[r2SCAN+rVV10] Fm-3m Mg2Sn(110) grown on I4/mmm K2MgH4(001), coincidence cell 2: separation work = 0.400 J m-2, shortest interatomic distance across the interface = 1.96 angstrom, interface dipole Δ = 1.98 eV